First-principles data

formula, system, method, remark, result
clean W(110) surface, "reaction C3H4F3S* → C3H4F3* + S* at a full inhibitor layer of CF3C2H4SH (bound by CF3C2H4SH → C3H4SF3* + ½ H2; 6.1 per nm²), 1.48 nm² cell", transition-state theory on optB88-vdW//r2SCAN+rVV10, "r2SCAN+rVV10 missed its lab check on layers' densities and losses; the loss may only thin the layer; the product can fall back, so it assumes a further step that takes 1 s; the products may lie far above their lowest places; the top and products are at different molecules of the layer; with estimated vibrations", "log10 of the net rate per site in s⁻¹, ignoring competing reactions (150 °C) 4.6; log10 of the net rate per site in s⁻¹, ignoring competing reactions (250 °C) 3.6; log10 of the net rate per site in s⁻¹, ignoring competing reactions (350 °C) 3.0; log10 of the net rate per site in s⁻¹, ignoring competing reactions (450 °C) 2.5"
amorphous HfO2 with 6.7 OH per nm², "reaction acetone → acetone* (bound by its C and its O), 1.19 nm² cell, gas at 10 Pa", transition-state theory on rev-vdW-DF2//r2SCAN+rVV10, "this method missed its lab check on sticking probabilities; one patch of a glass that a learned potential made; the product can fall back, so it assumes a further step that takes 1 s; with estimated vibrations", "log10 of the net rate per site in s⁻¹, ignoring competing reactions (150 °C) -11.7; log10 of the net rate per site in s⁻¹, ignoring competing reactions (250 °C) -12.4; log10 of the net rate per site in s⁻¹, ignoring competing reactions (350 °C) -12.9; log10 of the net rate per site in s⁻¹, ignoring competing reactions (450 °C) -13.2"
clean Cu(100) surface, "reaction Hf(NEtMe)4 → C12H31HfN4* + H* (by C-H scission; Hf(NEtMe)4 = tetrakis(ethylmethylamido)hafnium), 1.01 nm² cell, gas at 10 Pa", transition-state theory on rev-vdW-DF2//r2SCAN+rVV10, this method missed its lab check on sticking probabilities; assumes that the H is carried off; crowded by its periodic images, "log10 of the net rate per site in s⁻¹, ignoring competing reactions (150 °C) 2.7; log10 of the net rate per site in s⁻¹, ignoring competing reactions (250 °C) 1.3; log10 of the net rate per site in s⁻¹, ignoring competing reactions (350 °C) 0.2; log10 of the net rate per site in s⁻¹, ignoring competing reactions (450 °C) -0.5"
amorphous Al2O3 with 7.2 OH/nm², "reaction O-H* + WOCl4 → O-WOCl3* + HCl at a full inhibitor layer of aniline (bound by aniline + OH* → C6H6N* + H2O; 4.5 per nm²), 1.11 nm² cell, gas at 10 Pa", transition-state theory on r2SCAN+rVV10, "not checked against measurements; from a constrained structure, not a true saddle; its electronic state is in doubt; one patch of a glass that a learned potential made; the final products' energy is unknown; the slab has a lower form; with estimated vibrations", "log10 of the net rate per site in s⁻¹, ignoring competing reactions (250 °C) -34.7; log10 of the net rate per site in s⁻¹, ignoring competing reactions (400 °C) -27.1; log10 of the net rate per site in s⁻¹, ignoring competing reactions (550 °C) -22.3"
"Ge(100)-(2×1), with one H on each dimer atom", "reaction Ru(tmm)(CO)3 → Ru(tmm)(CO)2* + CO (Ru(tmm)(CO)3 = tricarbonyl(trimethylenemethane)ruthenium), 1.28 nm² cell, gas at 10 Pa", transition-state theory on HSE06-D3(BJ)//r2SCAN+rVV10, r2SCAN+rVV10 missed its lab check on sticking probabilities; with estimated vibrations, "log10 of the net rate per site in s⁻¹, ignoring competing reactions (150 °C) -12.4; log10 of the net rate per site in s⁻¹, ignoring competing reactions (250 °C) -9.9; log10 of the net rate per site in s⁻¹, ignoring competing reactions (350 °C) -8.1; log10 of the net rate per site in s⁻¹, ignoring competing reactions (450 °C) -6.9"
clean (100)-oriented TiN surface, "reaction Co(CO)3(NO) → Co(CO)3* + NO*, 1.16 nm² cell, gas at 10 Pa", transition-state theory on optB88-vdW//r2SCAN+rVV10, "r2SCAN+rVV10 missed its lab check on sticking probabilities; its electronic state is in doubt; the adsorbed molecule has a nearly broken bond; the product can fall back, so it assumes a further step that takes 1 s; the saddle may be that of another motion; with estimated vibrations", "log10 of the net rate per site in s⁻¹, ignoring competing reactions (150 °C) 0.4; log10 of the net rate per site in s⁻¹, ignoring competing reactions (250 °C) 2.9; log10 of the net rate per site in s⁻¹, ignoring competing reactions (350 °C) 3.4; log10 of the net rate per site in s⁻¹, ignoring competing reactions (450 °C) 2.4"
amorphous SiO2 with 4.1 OH/nm², "reaction [C7H5O2]* + MoCl5 → Cl* + [C7H5O2]MoCl4 at a full inhibitor layer of benzoic acid (bound by PhCOOH + OH* → C7H5O2* + H2O; 3.4 per nm²), 1.45 nm² cell, gas at 10 Pa", transition-state theory on optB88-vdW//r2SCAN+rVV10, not checked against measurements; one patch of a glass that a learned potential made; the slab has a lower form; with estimated vibrations, "log10 of the net rate per site in s⁻¹, ignoring competing reactions (250 °C) -13.2; log10 of the net rate per site in s⁻¹, ignoring competing reactions (400 °C) -10.4; log10 of the net rate per site in s⁻¹, ignoring competing reactions (550 °C) -8.6"
bare Ru(0001), "reaction [C5H14NSi]* + Hf(MeCp)2Me2 → Me* + [C5H14NSi]Hf(MeCp)2Me* (Hf(MeCp)2Me2 = dimethylbis(methylcyclopentadienyl)hafnium) at a full inhibitor layer of (dimethylamino)trimethylsilane (bound by SiMe3(NMe2) → SiC5H14N* + ½ H2; 1.9 per nm²), 1.57 nm² cell, gas at 10 Pa", transition-state theory on optB88-vdW//r2SCAN+rVV10, "not checked against measurements; from a constrained structure, not a true saddle; the product can fall back, so it assumes a further step that takes 1 s; the top may be a constrained point on the way into the layer; with estimated vibrations", "log10 of the net rate per site in s⁻¹, ignoring competing reactions (150 °C) -12.1; log10 of the net rate per site in s⁻¹, ignoring competing reactions (250 °C) -12.7; log10 of the net rate per site in s⁻¹, ignoring competing reactions (350 °C) -13.0"